Calculated properties

At the PET-MAD-S 1.6 (machine-learned potential) level, RaMgPH (P3m1, No. 156) shows a single-crystal elastic constant C44 of 21.35 GPa, a VRH Poisson's ratio of 0.308, a vL (polycrystal) of 3.679 km/s, a transverse acoustic velocity vT in polycrystalline form of 1.936 km/s and an elastic-constant Debye temperature TD of 224.8 K.